tetragonal LaB2C2 (P4/mbm, no. 127) / DFT-PBEsol / G 122 GPa / Young's modulus (Y) 296 GPa
rhombohedral titanium tungsten carbide (Ti4WC5) (R-3m, no. 166) / DFT-r2SCAN / G 214 GPa / Young's modulus (Y) 514 GPa